silver gallium selenide [P42/m, tetragonal] / r²SCAN (remark: doubtful: two programs disagree under PBEsol) / average distance from the Ag site to its 2 nearest neighbors 2.493 Å